Simulation summary

Within PBEsol, Zr₂HfCN₂ [I4/mmm] is found to have a density of states within about 0.2 eV of the Fermi level of 0.262 states/eV per atom.